{"compound": "SnMnIn2Te4", "space_group": "I-42m", "system": "+1.6% isotropic strain within the (001) plane", "method": "PBEsol", "out-of-plane strain normal to (001) [%]": -1.117}
{"compound": "CdTeMoO6", "space_group": "P-421m", "system": "+2% isotropic strain within the (001) plane", "method": "PBE+D3(BJ)", "out-of-plane strain normal to (001) [%]": -1.439}
{"compound": "Al2GaScN4", "space_group": "P-42m", "system": "+1.6% isotropic strain within the (001) plane", "method": "PBEsol", "out-of-plane strain normal to (001) [%]": -2.081}
{"compound": "NaYBi", "space_group": "I4/mmm", "system": "-1.5% biaxial strain in the (001) plane", "method": "PBE", "out-of-plane strain normal to (001) [%]": 0.640}
{"compound": "Cu3Fe", "space_group": "P4/mmm", "system": "+1.2% isotropic strain within the (001) plane", "method": "PBEsol", "out-of-plane strain normal to (001) [%]": -1.649}
{"compound": "Mo3P", "space_group": "I-42m", "system": "-1.2% biaxial strain in the (001) plane", "method": "r2SCAN", "out-of-plane strain normal to (001) [%]": 1.106}
{"compound": "CuCo7", "space_group": "P4/mmm", "system": "-1.5% biaxial strain in the (001) plane", "method": "PBE", "out-of-plane strain normal to (001) [%]": 1.841}
{"compound": "NiPtGe", "space_group": "I-4m2", "system": "-2.25% isotropic strain within the (001) plane", "method": "PBE", "out-of-plane strain normal to (001) [%]": 3.655}
{"compound": "Bi2EuO4Br", "space_group": "P4/mmm", "system": "+2.4% isotropic strain within the (001) plane", "method": "PBE", "out-of-plane strain normal to (001) [%]": -1.685}
{"compound": "SnTiBa2O6", "space_group": "P4/mmm", "system": "+1% isotropic strain within the (001) plane", "method": "PBEsol", "out-of-plane strain normal to (001) [%]": -0.638}
{"compound": "Al4PbBaTe8", "space_group": "P422", "system": "-1.5% isotropic strain within the (001) plane", "method": "PBE", "out-of-plane strain normal to (001) [%]": 0.642}
{"compound": "Zn2MnLa", "space_group": "P4/mmm", "system": "-0.75% isotropic strain within the (001) plane", "method": "PBEsol", "out-of-plane strain normal to (001) [%]": 0.752}
{"compound": "Ti11MgSi8", "space_group": "P4/m", "system": "+1.6% isotropic strain within the (001) plane", "method": "PBE", "out-of-plane strain normal to (001) [%]": -1.657}
{"compound": "TaHf2ScO8", "space_group": "I-4", "system": "+1% isotropic strain within the (001) plane", "method": "PBEsol", "out-of-plane strain normal to (001) [%]": -0.490}
{"compound": "Ni6Fe5Mn", "space_group": "P4/mmm", "system": "-1% isotropic strain within the (001) plane", "method": "PBEsol", "out-of-plane strain normal to (001) [%]": 0.941}
{"compound": "Ni6GeSi", "space_group": "P4/mmm", "system": "-2% biaxial strain in the (001) plane", "method": "PBEsol", "out-of-plane strain normal to (001) [%]": 2.085}
{"compound": "Si2GeSn", "space_group": "P-4m2", "system": "+2% isotropic strain within the (001) plane", "method": "PBEsol", "out-of-plane strain normal to (001) [%]": -1.703}
{"compound": "Ti7C3N4", "space_group": "I4mm", "system": "+1% isotropic strain within the (001) plane", "method": "PBEsol", "out-of-plane strain normal to (001) [%]": -0.426}
{"compound": "NiCuAl2", "space_group": "P4/mmm", "system": "-1% biaxial strain in the (001) plane", "method": "PBE", "out-of-plane strain normal to (001) [%]": 1.384}
{"compound": "Mo5Ge3", "space_group": "I4/mcm", "system": "+1.6% isotropic strain within the (001) plane", "method": "PBE", "out-of-plane strain normal to (001) [%]": -1.183}
{"compound": "IrRu", "space_group": "P4/mmm", "system": "+2.25% isotropic strain within the (001) plane", "method": "PBEsol", "out-of-plane strain normal to (001) [%]": -1.748}
{"compound": "MoReO6", "space_group": "P4/mmm", "system": "+2.4% isotropic strain within the (001) plane", "method": "PBEsol", "out-of-plane strain normal to (001) [%]": -0.371}
{"compound": "PbZrBa2O6", "space_group": "P4/mmm", "system": "+2.4% isotropic strain within the (001) plane", "method": "PBEsol", "out-of-plane strain normal to (001) [%]": -1.225}
{"compound": "MoVO5", "space_group": "P4/n", "system": "+1.2% isotropic strain within the (001) plane", "method": "rev-vdW-DF2", "out-of-plane strain normal to (001) [%]": -1.144}
{"compound": "In4P2AsSb", "space_group": "P-4m2", "system": "+1.5% isotropic strain within the (001) plane", "method": "PBEsol", "out-of-plane strain normal to (001) [%]": -1.688}
{"compound": "kesterite SnZnCu2S4", "system": "+1% isotropic strain within the (001) plane", "method": "PBEsol", "out-of-plane strain normal to (001) [%]": -1.290}
{"compound": "NdZnSbO", "space_group": "P4/nmm", "system": "+0.75% biaxial strain in the (001) plane", "method": "LDA", "out-of-plane strain normal to (001) [%]": -0.858}
{"compound": "ZnCoTe2", "space_group": "P-4m2", "system": "+1.5% isotropic strain within the (001) plane", "method": "PBEsol", "out-of-plane strain normal to (001) [%]": -1.926}
{"compound": "ThGe2", "space_group": "I41/amd", "system": "-0.75% isotropic strain within the (001) plane", "method": "r2SCAN", "out-of-plane strain normal to (001) [%]": 0.993}
{"compound": "AlZr2", "space_group": "I4/mcm", "system": "+1.6% isotropic strain within the (001) plane", "method": "PBEsol", "out-of-plane strain normal to (001) [%]": -2.128}
{"compound": "Ni6PtFe", "space_group": "P4/mmm", "system": "-3% isotropic strain within the (001) plane", "method": "PBEsol", "out-of-plane strain normal to (001) [%]": 3.454}
{"compound": "NaC", "space_group": "I41/acd", "system": "+0.75% isotropic strain within the (001) plane", "method": "PBE", "out-of-plane strain normal to (001) [%]": -0.423}